First-principles data

| Compound | Space group | System | Method | Remark | Substitution energy [eV] |
|---|---|---|---|---|---|
| Cd₂HgZnTe₄ | P3m1 | substitutional Bi impurity at the Te site (next to 3 Hg and 1 Zn), 1 out of 16 | r2SCAN | - | 1.38 |
| ordered Sb₂Se₁.₅Te₁.₅ | - | substitutional P impurity at the Se site (site 3 of 3) in a sheet, 1 out of 6 | r2SCAN | doubtful | 1.50 |